{"compound": "GB diffusion of Mg in bcc Mo (along the Σ5(210)[001] STGB)", "method": "r2SCAN meta-GGA", "remark": "this method missed its lab check; may depend on the cell's width", "Em of the Mg–vacancy complex on Mo sites, ∥ [001] [eV]": 2.27, "Em of the Mg–vacancy complex on Mo sites, ∥ [1-20] [eV]": 2.76, "Em of the Mg interstitial/interstitialcy along [1-20] [eV]": 1.92}